triclinic BrF₅ (P1̄) by diffusion Monte Carlo on cohesion (with LDA's fixed nodes, against r2SCAN+rVV10) => correction by diffusion Monte Carlo to the cohesive energy -0.30 eV per atom
orthorhombic CsSrI₃ (Cmcm) by diffusion Monte Carlo on cohesion (with LDA's fixed nodes, against r2SCAN) => correction by diffusion Monte Carlo to the cohesive energy 0.16 eV per atom
anti-CdCl2-type Cs₂O by diffusion Monte Carlo on cohesion (with LDA's fixed nodes, against r2SCAN) => correction by diffusion Monte Carlo to the cohesive energy 0.00 eV per atom
alpha-Be₃N₂ by diffusion Monte Carlo on cohesion (with LDA's fixed nodes, against r2SCAN) => correction by diffusion Monte Carlo to the cohesive energy -0.27 eV per atom
magnesite (MgCO3) (R-3c) by diffusion Monte Carlo on cohesion (with LDA's fixed nodes, against r2SCAN+rVV10) => correction by diffusion Monte Carlo to the cohesive energy -0.15 eV per atom
monoclinic BAsO₄ (Cc) by diffusion Monte Carlo on cohesion (with LDA's fixed nodes, against r2SCAN+rVV10) => correction by diffusion Monte Carlo to the cohesive energy -0.07 eV per atom
orthorhombic BaBeO₂ (Cmce) by diffusion Monte Carlo on cohesion (with LDA's fixed nodes, against r2SCAN) => correction by diffusion Monte Carlo to the cohesive energy -0.17 eV per atom
isokite (CaMg(PO₄)F) by diffusion Monte Carlo on cohesion (with LDA's fixed nodes, against r2SCAN) => correction by diffusion Monte Carlo to the cohesive energy -0.07 eV per atom
orthorhombic Al₄CON₂ (Pmn2₁) by diffusion Monte Carlo on cohesion (with LDA's fixed nodes, against r2SCAN) => correction by diffusion Monte Carlo to the cohesive energy 0.00 eV per atom
trigonal CH (P3̄m1) by diffusion Monte Carlo on cohesion (with LDA's fixed nodes, against r2SCAN) => correction by diffusion Monte Carlo to the cohesive energy 0.06 eV per atom
low quartz (SiO₂) by diffusion Monte Carlo on cohesion (with LDA's fixed nodes, against r2SCAN) => correction by diffusion Monte Carlo to the cohesive energy 0.04 eV per atom
tetragonal MgZrN₂ (I4₁/amd) by diffusion Monte Carlo on cohesion (with LDA's fixed nodes, against r2SCAN) => correction by diffusion Monte Carlo to the cohesive energy 0.09 eV per atom
MgBe(SeO4)2 (P-4) by diffusion Monte Carlo on cohesion (with LDA's fixed nodes, against r2SCAN) => correction by diffusion Monte Carlo to the cohesive energy -0.05 eV per atom
orthorhombic P₂ON₂F₂ (Fdd2) by diffusion Monte Carlo on cohesion (with LDA's fixed nodes, against r2SCAN) => correction by diffusion Monte Carlo to the cohesive energy 0.00 eV per atom
chalcopyrite BeSiN₂ (I4̄2d) by diffusion Monte Carlo on cohesion (with LDA's fixed nodes, against r2SCAN) => correction by diffusion Monte Carlo to the cohesive energy -0.08 eV per atom
Cs2SiSb2 (Ibam) by diffusion Monte Carlo on cohesion (with LDA's fixed nodes, against r2SCAN) => correction by diffusion Monte Carlo to the cohesive energy 0.04 eV per atom
dry ice (CO₂) by diffusion Monte Carlo on cohesion (with LDA's fixed nodes, against r2SCAN+rVV10) => correction by diffusion Monte Carlo to the cohesive energy -0.14 eV per atom
tetragonal Be₁₅SiB₂C₆ (P4̄m2) by diffusion Monte Carlo on cohesion (with LDA's fixed nodes, against r2SCAN) => correction by diffusion Monte Carlo to the cohesive energy -0.31 eV per atom
orthorhombic SbO(AsO₄) (P2₁2₁2₁) by diffusion Monte Carlo on cohesion (with LDA's fixed nodes, against r2SCAN) => correction by diffusion Monte Carlo to the cohesive energy 0.09 eV per atom
Ba3NF3 (P21/m) by diffusion Monte Carlo on cohesion (with LDA's fixed nodes, against r2SCAN) => correction by diffusion Monte Carlo to the cohesive energy -0.05 eV per atom